Calculations on triclinic Cd2Hg3S5TeZn (No. 1) with DFT (LDA) (remark: doubtful: the gap is so narrow that the bands may be inverted) yield an electron effective mass m* of 0.04 mₑ.
With DFT-PBEsol, we obtain for orthorhombic AgLaSSrTe2 (No. 63) an electron effective mass m* of 0.66 mₑ.
Calculations on an ultrathin sheet of monoclinic I3NbTe (No. 13) (1 layer) with rev-vdW-DF2 yield an electron effective mass m* of 0.99 mₑ.
Calculations on tetragonal indium zinc sulfide (ZnIn2S4) (No. 111) with DFT (LDA) yield an electron effective mass m* of 0.17 mₑ.